DFT results

| compound | case | theory | remark | segregation energy from the film's middle (negative if favorable) [eV per Ce] |
|---|---|---|---|---|
| free-standing (-111) slab of monoclinic (P21/c) HfO2 with 6 cation layers | bare, doped with 1 Ce for Hf per 44 Å² cell, dopants in the outermost cation layer | one-shot HSE06 on r²SCAN+rVV10 orbitals and geometries | the same calculation in r2SCAN+rVV10 missed its lab check | -1.153 |